Compound; Space group; Theory; Energy relative to the most stable decomposition products [meV/atom]; Cohesive energy Ec [eV/atom]
HB3O5; P21; PBE; 128; 6.10